ZnGeAs₂(100) on top of InGaAs₂(001) [zincblende (100)], coincidence cell 3
functional: r²SCAN+rVV10
distance between the closest film and substrate atoms: 2.43 Å